AlPt3 (I4/mcm, tetragonal), lead substitutional on platinum (site 1 of 2), 1/24 substitution by DFT (r2SCAN) -> density of states within about 0.4 eV of the Fermi level 0.398 states/eV per atom
BaFeN3 (P-1) by hybrid DFT (HSE06) -> largest spin moment on one atom 0.731 μB